Within r2SCAN+U, NpAuAg₂Cl₈ [P1̄] is found to have a formation energy per atom of -1.1 eV/atom. MgTeO3 [Pnma] was studied in r2SCAN, where its calculated E_g^dir (with SOC) equals 3.85 eV. Ni₂LaP₄ [I4/mmm] was studied in r2SCAN, where its reflectivity (450 nm) equals 46 %, its reflectivity (550 nm) equals 47 %, its reflectivity (633 nm) equals 46 % and its reflectivity (650 nm) equals 46 %. Hg₂Rb [Imma] was studied in r2SCAN, where its per-atom electron population of the occupied Rb(4p) states equals 6.0, its Rb 4p-band center vs. E_F (occupied states) equals -12.79 eV, its per-atom electron population of the occupied Hg(5d) states equals 10 and its Hg 5d-band center vs. E_F (occupied states) equals -7.52 eV. Within r2SCAN, Ag₃NiHf₂ [P4mm] is found to have an average Bader volume of Hf of 14.4 Å^3, an average Bader volume of Ni of 16.2 Å^3 and an average Bader volume of Ag of 19.5 Å^3. Within r2SCAN, Ga₆IrRhBa₂ [C2/m] is found to have a density of states at the Fermi level of 0.28 per eV per atom. Within r2SCAN+rVV10, C₁₀H₂₂Cl₂CuN₂O₈S₂ [P1̄] is found to have an electric field gradient V_zz at Cl of 0.40 ×10²¹ V/m², a quadrupole asymmetry parameter for chlorine of 0.88, a size of the Cl NMR quadrupolar coupling C_Q of 0.783 MHz and a highest NQR transition frequency for Cl of 0.439 MHz. Within r2SCAN+rVV10, C₇H₁₆N₆O₃ [P1̄] is found to have a hole effective mass m_h* at 3° to the [110] axis of 4.3 m_0 and a hole effective mass m_h* at 9° to the [101] axis of 18 m_0. Fe₂Ba₂As₄O₁₁ [I4/mcm] was studied in r2SCAN+U shifted to the HSE06 gap, where its direct absorption edge (α = 1 μm⁻¹) equals 3.84 eV, its calculated absorption threshold measured from the band-gap energy equals 0.08 eV, its direct absorption edge (α = 10 μm⁻¹) equals 4.54 eV, its α_dir(589 nm) equals 0.00 per μm and its ideal solar cell efficiency η (thickness L = 0.5 μm, direct absorption) equals 0.2 %. ScLa [P4/mmm] was studied in r2SCAN, where its V/N equals 31 Å³/atom. Within r2SCAN, Zn₃Cu₂Sr₄ [C2/m] is found to have an Im ε_inter at ħω = 0.5 eV of 73, an Im ε_inter at ħω = 0.75 eV of 56, an Im ε_inter at ħω = 1 eV of 35, an Im ε_inter at ħω = 1.25 eV of 22, an Im ε_inter at ħω = 1.5 eV of 17 and an Im ε_inter at ħω = 2 eV of 8.8. Within r2SCAN, Ga₇Pt₄La₃ [C2/m] is found to have a product of resistivity and electron mean free path along the least favourable axis of 32.2 ×10⁻¹⁶ Ω m².